First-principles data

crystal & symmetry & system & functional & remark & result \\
\hline
SrB₂S₄ & Cc & N_S (site 2 of 4), 1 of 24 replaced & r2SCAN+D4 & doubtful: the cell isn't fully relaxed & total magnetic moment per cell 1 μ_B; maximum atom-resolved spin moment 0.425 μ_B \\
ZrGeO4 & I41/amd & P substituting for O, 1 in 24 & r2SCAN+rVV10 & - & total magnetic moment per cell 1 μ_B; maximum atom-resolved spin moment 0.388 μ_B \\
rock-salt YN & Fm-3m & Ru substituting for Y, 6.25% Ru & r2SCAN+rVV10 & - & total magnetic moment per cell 1 μ_B; maximum atom-resolved spin moment 0.613 μ_B \\
LaSAt & R-3m & Cl substituting for S, 1 in 8 & MS1 & - & total magnetic moment per cell 0.999 μ_B; maximum atom-resolved spin moment 0.088 μ_B \\
GaS & R3̄m & Cr_S, 7.14% Cr doping & HSE06 hybrid DFT & - & total magnetic moment per cell 4 μ_B; maximum atom-resolved spin moment 3.968 μ_B \\
Cu2ZnSiS4 & Pmn21 & I substituting for S (site 1 of 3), 3.12% I & DFT-LDA & doubtful: the moment doesn't fit the electron count, so bands are partly filled on this k-mesh & total magnetic moment per cell 0.750 μ_B; maximum atom-resolved spin moment 0.359 μ_B \\
TiS₃ & P2₁/m & Re_Ti, 1 of 8 replaced & r2SCAN+D3(BJ) & doubtful & total magnetic moment per cell 1 μ_B \\
3R-CuAlO₂ & - & Fe_Al, 1 of 16 replaced & r2SCAN+rVV10 & - & total magnetic moment per cell 5 μ_B; maximum atom-resolved spin moment 3.995 μ_B \\
K₂MnCl₄Br₂ & I4/mmm & Re_Mn, 1 of 4 replaced & DFT (PBEsol) & - & total magnetic moment per cell 12 μ_B; maximum atom-resolved spin moment 2.830 μ_B \\
BaAl₂Ti₂O₈ & P3̄ & neutral Ti_Al, 26-atom supercell & r2SCAN+D3(BJ) & - & total magnetic moment per cell 1 μ_B; maximum atom-resolved spin moment 0.330 μ_B \\
BaAlGeF & P4/nmm & neutral Cuᵢ, 32-atom supercell & SCAN+rVV10 & doubtful & total magnetic moment per cell 0.333 μ_B; maximum atom-resolved spin moment 0.038 μ_B \\
HPbOI & Pnma & Sb_Pb, 12.5% Sb doping & DFT (PBEsol) & - & total magnetic moment per cell 1 μ_B; maximum atom-resolved spin moment 0.170 μ_B \\
H₂CuSeO₅ & P1̄ & P_O (site 5 of 5), 1 of 20 replaced & DFT (PBEsol) & doubtful: the moment doesn't fit the electron count, so bands are partly filled on this k-mesh & total magnetic moment per cell 3.667 μ_B; maximum atom-resolved spin moment 0.629 μ_B \\
Ba₂BiInSe₅ & Cmc2₁ & Ti_Bi, 25% Ti doping & vdW-DF-C09 & doubtful: the moment doesn't fit the electron count, so bands are partly filled on this k-mesh & total magnetic moment per cell 0.889 μ_B; maximum atom-resolved spin moment 0.864 μ_B \\
Hg₃ZrSe₂Cl₆ & P2₁/c & Ga_Hg (site 1 of 2), 1 of 6 replaced & rVV10 & - & total magnetic moment per cell 0.993 μ_B; maximum atom-resolved spin moment 0.217 μ_B \\
RbSn₂Cl₅ & Fmmm & Au_Sn, 1 of 8 replaced & r2SCAN-L & - & total magnetic moment per cell 1.001 μ_B; maximum atom-resolved spin moment 0.217 μ_B \\
L12-ordered CoPt₃ & - & Ni_Pt, 1 of 24 replaced & r2SCAN+rVV10 & doubtful & total magnetic moment per cell 24.94 μ_B \\
MoNi₇ & Fm3̄m & neutral Mo_Ni (next to 12 Ni), 32-atom supercell & r2SCAN+rVV10 & doubtful & total magnetic moment per cell 7.161 μ_B \\
MgInBi & F4̄3m & neutral Mgᵢ, 24-atom supercell & PBEsol0 & doubtful & total magnetic moment per cell 0.248 μ_B; maximum atom-resolved spin moment 0.010 μ_B \\
PbFCl-type CaHCl & P4/nmm & neutral V_Ca, 48-atom supercell & DFT-LDA & - & total magnetic moment per cell 1.997 μ_B; maximum atom-resolved spin moment 0.066 μ_B \\
2H-MoSe₂ & P6₃/mmc & Na_Mo, 1 of 8 replaced & r2SCAN+D3(BJ) & doubtful: the moment doesn't fit the electron count, so bands are partly filled on this k-mesh & total magnetic moment per cell 2.14 μ_B; maximum atom-resolved spin moment 0.533 μ_B \\
ZnBr2 & - & neutral Zn-on-Br antisite in a sheet, 36-atom cell & DFT (PBEsol) & - & total magnetic moment per cell 1 μ_B; maximum atom-resolved spin moment 0.116 μ_B \\
ZrOTe & P4/nmm & I substituting for Te, 1 in 8 & r2SCAN meta-GGA & doubtful & total magnetic moment per cell 0.091 μ_B; maximum atom-resolved spin moment 0.017 μ_B \\
Ag₃SbF₁₂ & P1̄ & neutral V_F (site 4 of 6), 32-atom supercell & DFT-LDA & doubtful & total magnetic moment per cell 0.281 μ_B; maximum atom-resolved spin moment 0.057 μ_B \\